Simulation summary

crystal & symmetry & case & theory & remark & result \\
\hline
corundum (Al$_{2}$O$_{3}$) & - & copper-on-aluminum substitution (Cu$_{Al}$), net spin moment: 1 μB for charge -1, 0 μB for charge -2 & DD-r2SCAN & - & (−/2−) defect level above the top of the valence band 6.48 eV; (−/2−) defect level below the bottom of the conduction band 3.67 eV \\
HfSiO4 & I41/amd & Sr on Hf's site & hybrid DFT (HSE06) & the host's gap may be too narrow & (0/2−) defect level above the top of the valence band 0.89 eV; (0/2−) defect level below the bottom of the conduction band 6.35 eV \\
an extra Y atom in fluorosilicate glass (SiOF) with 7% F & - & mean over cells' lowest sites & DFT (r2SCAN) & not checked against measurements; the glass is a bond-switching model & (3+/+) defect level above the top of the valence band 2.16 eV \\
c-Si & - & complex of an interstitial oxygen atom and an aluminum substitutional (O$_{i}$–Al$_{Si}$), net spin moment: 0 μB for charge +1, 1 μB for charge 0 & DFT (r2SCAN) & one charge is never the lowest (negative U); one charge would lose its carrier to a band; this method missed its lab check & (+/0) defect level above the top of the valence band -0.08 eV; (+/0) defect level below the bottom of the conduction band 0.86 eV \\